DFT results

Task: estimate the DFT (LDA) result for Pt₃SSe₅ (space group R3, rhombohedral) (remark: doubtful: it includes the strain energy of another functional's geometry).
Answer: formation energy -0.42 eV/atom